DFT results

Formula; Case; Theory; Effective coordination number of N; Mean bond length of N [Å]
B1-phase GaN with Li occupying 12.5% and Ta occupying 12.5% of cation sites; 0 GPa, Ga36Li6Ta6N48 quasirandom supercell, single configuration; r²SCAN+rVV10; 5.6; 2.108
zinc and hafnium co-doped GaN, hexagonal BN-like polymorph with planarity enforced, 8.33% and 8.33% of cation sites respectively; wz (0001) in-plane lattice, ε∥ = 0%, 1 SQS, Ga40Zn4Hf4N48; r²SCAN+rVV10; 3.1; 1.873
magnesium and silicon co-doped AlN, hexagonal BN-like polymorph with planarity enforced, 16.7% and 16.7% of cation sites respectively; wz (0001) in-plane lattice, ε∥ = -1%, 1 SQS, Al32Mg8Si8N48; r²SCAN+rVV10; 3.3; 1.792
beryllium and hafnium co-doped GaN, hexagonal BN-like polymorph with planarity enforced, 4.17% and 4.17% of cation sites respectively; 0 GPa, Ga44Be2Hf2N48 quasirandom supercell, single configuration; r²SCAN+rVV10; 3.4; 1.927